Th-doped Σ9 (114)[1-10] symmetric tilt grain boundary of fcc Ir, 1 solute atom per 1.25 nm² by RPBE (remark: the same calculation in r2SCAN missed its lab check) -> segregation energy from a substitutional site in bulk Ir (negative if bound) (most stable site) -3.24 eV